Simulation summary

| formula | system | theory | remark | result |
|---|---|---|---|---|
| amorphous Al₂O₃ with 7.2×10¹⁴ OH/cm² | reaction O-H* + MoO2Cl2 → O-MoO2Cl* + HCl at a full inhibitor layer of (dimethylamino)trimethylsilane (bound by SiMe3(NMe2) + H* → SiC3H9* + C2H7N; 2.7 per nm²), less one molecule per cell,, lateral cell area 1.11 nm², under 10 Pa of gas | transition-state theory on rev-vdW-DF2//r2SCAN+rVV10 | not checked against measurements; one patch of a glass that a learned potential made; the slab has a lower form; with estimated vibrations | Arrhenius activation energy Ea with the adsorbed state as initial state, T = 400 °C 0.69 eV; log10(k/s⁻¹) from the adsorbed state at 400 °C 8.1; log10 of the backward rate constant (s⁻¹) at 400 °C 10.0; log10 of the reaction probability per surface collision at 400 °C -0.3 |
| wurtzite-type AlN with calcium substituted on 16.7% and hafnium on 16.7% of the cation sites | (0001) epitaxial film, +1% biaxial strain, alloy modeled by one Al₃₂Ca₈Hf₈N₄₈ SQS | r2SCAN+rVV10 | - | effective coordination number around Al 3.9; mean bond length around Al 1.917 angstrom; effective coordination number around Ca 4.1; mean bond length around Ca 2.291 angstrom; effective coordination number around Hf 4.0; mean bond length around Hf 2.054 angstrom |
| Ge-doped brookite TiO₂ (5 Ge on Ti sites per 8 f.u.) | P1, one SQS, σij = 0 | r2SCAN+rVV10 | not checked against measurements; the brookite cell's phonons weren't tested | smallest lattice constant 5.060 angstrom; middle lattice parameter 5.328 angstrom; largest lattice constant 8.935 angstrom; cell volume per formula unit 30.11 Å3; maximum displacement from an ideal lattice site 0.10 angstrom |
| V_O with added N near the a-HfO₂/a-InGa₃Zn₂O₈ interface | distance from interface 1 into the amorphous InGa₃Zn₂O₈: 2.5 Å | r²SCAN | one site in one model; includes a wider rearrangement of the stack; a lower structure may be missing; its depth differs with its charge; not checked against measurements | passivation reaction energy referenced to N₂ molecules, with the Fermi level at mid-gap of amorphous InGa₃Zn₂O₈ (negative = exothermic) 1.12 eV; ΔE of the reaction defect + NH₃ → passivated defect + 3/2 H₂ at EF = midgap of amorphous InGa₃Zn₂O₈ (ΔE < 0 exothermic) 2.11 eV |
| Al on Mo's site in free-standing monolayer 2H-MoSe2 | - | HSE | a charge is only barely stable | favored charge state with the Fermi energy at the gap centre 0.00 e; highest stable charge state 0.00 e; minimum stable charge state -2 e |
| amorphous 3:1:2 indium-gallium-zinc oxide | In atom (with a share of the trapped electrons; neighbours O at 2.09, 2.23 and 2.27 Å; nearest metal In at 2.90 Å; 3.72 Å from the defect) at interstitial H (charge -1; as a hydroxyl; nearest metals Zn at 2.3 Å, Ga at 2.4 Å, Zn at 2.7 Å, In at 2.8 Å and Ga at 2.8 Å) | r²SCAN | a learned potential made the glass; it may ionize in a larger cell; metals trap two of the electrons, and in HSE06 such forms are almost never as stable as charge +1; includes a lasting rearrangement of the glass | number of s electrons gained within the atom's sphere on introducing the defect 0.20 |
| one Li atom on free-standing pristine monolayer h-BN, at 6% biaxial tension | - | RPBE on r2SCAN+rVV10 geometries | the same calculation in r2SCAN+rVV10 missed its lab check | Eb at the lowest-energy site, relative to the free atom (positive = bound) -0.04 eV; energy at the penetration transition state, referenced to the free atom 4.36 eV |
| decomposition of adsorbed CCO to adsorbed CO and adsorbed atomic carbon on the Ru(0001) surface | - | rev-vdW-DF2 | not checked against measurements | ΔE_rxn (species adsorbed separately) -0.63 eV |
| HF-induced B–O bond rupture in aqueous solution for the borosilicate glass model BF₂-OSi(OH)₃ | 1 M etchant, 3 more waters treated explicitly, associative channel | PBE0-D3(BJ)/SMD//B3LYP-D4 | this method missed its lab check; the change with temperature is unreliable; rough, as its top isn't a saddle | common logarithm of the transition-state theory (TST) rate per bond per second in 1 molar etchant at 80 °C -0.2 |
| bare W(110) | reaction [S]* + TaCl5 → Cl* + [S]TaCl4* at a full inhibitor layer of butanethiol (bound by BuSH → C4H9* + S* + ½ H2; 2.7 per nm²), 1.48 nm² cell | r2SCAN+rVV10 | an unconfirmed saddle | Bader partial charge on the reacting W atom in the transition-state structure 0.31 e; Bader partial charge on the reacting S atom in the transition-state structure -1.03 e; Bader partial charge on the reacting Ta atom in the transition-state structure 2.37 e; Bader partial charge on the reacting Cl atom in the transition-state structure -0.62 e |
| anatase cell of 8 TiO₂ units with 1 Pb and 2 Ta occupying Ti positions | lowest-energy configuration found, relaxed to zero stress, space group P2, parent anatase axes with a ≤ b, single domain at 0 K and constant strain | GGA-PBEsol | the same calculation in r2SCAN+rVV10 missed its lab check; functionals disagree on how polar it is | Tr(ε_static)/3 37.4; static dielectric constant along a 42.8; static dielectric constant along b 42.8; static dielectric constant along c 26.5 |
| tetragonal (P42/nmc) HfO2 with Ca on 3.12% of the cation sites and compensating vacancies on 1.56% of the O sites | clamped to the polar phase's (111) plane at +1% biaxial strain, in its own lowest orientation, one quasi-random Hf31CaO63 cell | r2SCAN+rVV10 | not checked against measurements; the tetragonal cell is distorted, and is tetragonal only on average | smallest pseudocubic lattice constant 5.059 angstrom; intermediate pseudo-cubic cell parameter 5.092 angstrom; longest pseudocubic axis 5.173 angstrom |
| gas-phase ion-pair dissociation e⁻ + C₂Cl₄ → CCl₂CCl⁺ + Cl⁻ + e⁻ | parent molecule: tetrachloroethylene | CCSD(T)//ωB97X-D3(BJ) | not checked against measurements | 0 K thermochemical threshold energy 9.10 eV |
| gaseous RhMeCl⁻ | triplet, anion of: chloro(methyl)rhodium | B2GP-PLYP-D3(BJ)//ωB97X-D3(BJ) | the singlet is spin-contaminated, so the true gap is probably about twice this | E(singlet) − E(triplet) 0.36 eV |
| F on O's site in amorphous In-Ga-Zn oxide (In:Ga:Zn = 3:1:1) | at an O site originally bonded to Zn at 1.96 Å, Zn at 2.06 Å, In at 2.08 Å, Zn at 2.14 Å, Fermi level at the conduction band minimum, against ½F2 and ½O2 | DD-PBE0 | a learned potential made the glass; not checked against measurements; one site in one model | defect formation energy, q = +1 -1.17 eV |
| pristine Mo(110) | reaction Mo(NMe2)4 → Mo(NMe2)3* + NMe2* (Mo(NMe2)4 = tetrakis(dimethylamido)molybdenum) at a full inhibitor layer of bis(dimethylamino)dimethylsilane (bound by SiMe2(NMe2)2 → SiC6H17N2* + ½ H2; 2.0 per nm²), less one molecule per cell,, lateral cell area 1.54 nm², under 10 Pa of gas | transition-state theory on rev-vdW-DF2//r2SCAN+rVV10 | not checked against measurements; from a constrained structure, not a true saddle; the inhibitors move aside, over an unknown barrier; the product can fall back, so it assumes a further step that takes 1 s; with estimated vibrations | log10 of the net rate per site in s⁻¹ at 150 °C, ignoring competing reactions 2.4; log10 of the net rate per site in s⁻¹ at 250 °C, ignoring competing reactions -1.3; log10 of the net rate per site in s⁻¹ at 350 °C, ignoring competing reactions -3.9 |